DFT results

diamond cubic silicon (Fd-3m), substitutional Nb atom (NbSi), charge -1, 2 unpaired electrons, no free-carrier scattering / PBEsol (partly with r²SCAN force constants) + T-matrix and Boltzmann transport (remark: the same calculation in r2SCAN missed its lab check on dopants that give free carriers; leaves out scattering by the defect's spin or reorientation; from a small supercell, whose images affect the defect strongly) / lattice heat conductivity for 1 × 10¹⁷ defects per cubic centimetre at 300 K 130 W/m·K / lattice thermal conductivity (LTC) with 1 × 10^18 defects/cm^3 at T = 300 K 125 W/m·K / lattice thermal conductivity at 300 K for a defect concentration of 1 × 10¹⁹ cm⁻³ 101 W/m·K / lattice contribution to the thermal conductivity at 300 K with 1 × 10²⁰ defects per cm³ 55.3 W/m·K